DFT results

Compound, System, Method, Remark, Result
polar orthorhombic Hf₀.₅Zr₀.₅O₂ (space group 29) with cation-site Sc at 6.25% and compensating O vacancies on 1.56% of the O sublattice, "(001) film at -1% biaxial strain, one quasi-random Hf15Zr15Sc2O63 cell, single domain, axis 1 the long one and 3 along the polarization as counted from fluorite", LDA, not checked against measurements, piezoelectric constant e33 -1.15 C/m2; piezoelectric constant e31 -0.60 C/m2; piezoelectric constant e32 -1.43 C/m2; piezoelectric constant e15 -0.03 C/m2; piezoelectric constant e24 0.81 C/m2
polar orthorhombic Hf₀.₅Zr₀.₅O₂ (space group 29) with cation-site Ga at 6.25% and compensating O vacancies on 1.56% of the O sublattice, "(111) film at +1% biaxial strain, one quasi-random Hf15Zr15Ga2O63 cell, single domain, axis 1 the long one and 3 along the polarization as counted from fluorite", r2SCAN, not checked against measurements, piezoelectric constant e33 -1.18 C/m2; piezoelectric constant e31 -2.34 C/m2; piezoelectric constant e32 -1.67 C/m2; piezoelectric constant e15 -0.40 C/m2; piezoelectric constant e24 0.82 C/m2
wurtzite Al₀.₆₇Sc₀.₃₃N co-doped with Ti on 4.17% of cation sites and C on 4.17% of anion sites, "stress-free, one quasi-random Al30Sc16Ti2C2N46 cell, single domain", LDA, not checked against measurements, "piezoelectric constant e33 3.09 C/m2; piezoelectric constant e31 -0.82 C/m2; piezoelectric constant e15 -0.22 C/m2; e31,f piezoelectric coefficient of a substrate-clamped film -3.32 C/m2"
B4 Al₀.₆₇Sc₀.₃₃N with 8.33% P occupancy of the anion site, "stress-free, one quasi-random Al32Sc16P4N44 cell, single domain", HSE06, not checked against measurements, "piezoelectric constant e33 1.85 C/m2; piezoelectric constant e31 -0.59 C/m2; piezoelectric constant e15 -0.22 C/m2; e31,f piezoelectric coefficient of a substrate-clamped film -1.46 C/m2"
polar orthorhombic (Pca21) ZrO2 with Sc on 6.25% of the cation sites and compensating vacancies on 1.56% of the O sites, "(001) film at +2% biaxial strain, one quasi-random Zr30Sc2O63 cell, single domain, axis 1 the long one and 3 along the polarization as counted from fluorite", LDA, not checked against measurements, piezoelectric constant e33 -2.12 C/m2; piezoelectric constant e31 -1.94 C/m2; piezoelectric constant e32 -1.75 C/m2; piezoelectric constant e15 -0.38 C/m2; piezoelectric constant e24 0.61 C/m2
polar orthorhombic (Pca21) ZrO2 with Gd on 6.25% of the cation sites and compensating vacancies on 1.56% of the O sites, "(111) film at 0% biaxial strain, one quasi-random Zr30Gd2O63 cell, single domain, axis 1 the long one and 3 along the polarization as counted from fluorite", LDA, not checked against measurements, piezoelectric constant e33 -1.08 C/m2; piezoelectric constant e31 0.44 C/m2; piezoelectric constant e32 -1.48 C/m2; piezoelectric constant e15 0.09 C/m2; piezoelectric constant e24 0.98 C/m2
polar orthorhombic (Pca21) HfO2 with Ca on 3.12% of the cation sites and compensating vacancies on 1.56% of the O sites, "(001) film at -1% biaxial strain, one quasi-random Hf31CaO63 cell, single domain, axis 1 the long one and 3 along the polarization as counted from fluorite", r²SCAN+rVV10, not checked against measurements, piezoelectric constant e33 -1.03 C/m2; piezoelectric constant e31 -0.97 C/m2; piezoelectric constant e32 -1.43 C/m2; piezoelectric constant e15 -0.09 C/m2; piezoelectric constant e24 0.65 C/m2
polar orthorhombic (Pca21) HfO2 with Ce on 25% of the cation sites, "stress-free, one quasi-random Hf24Ce8O64 cell, single domain, axis 1 the long one and 3 along the polarization as counted from fluorite", r2SCAN, not checked against measurements, piezoelectric constant e33 -1.23 C/m2; piezoelectric constant e31 -1.28 C/m2; piezoelectric constant e32 -1.18 C/m2; piezoelectric constant e15 -0.15 C/m2; piezoelectric constant e24 0.64 C/m2